Calculations on random substitution of aluminum by nickel in Ni₂Al₃ (space group P3̄m1, No. 164) (6.0 defects per 100 lattice sites, i.e. 10% of the Al sublattice) with r2SCAN on PBEsol geometries yield a density of states at the Fermi level of 0.41 states/(eV atom). Calculations on NO* → N* + O* on Si-terminated tetragonal WSi₂(112) with RPBE//rev-vdW-DF2 (remark: the surface itself rearranges) yield an activation barrier from the adsorbed reactant of 0.18 eV.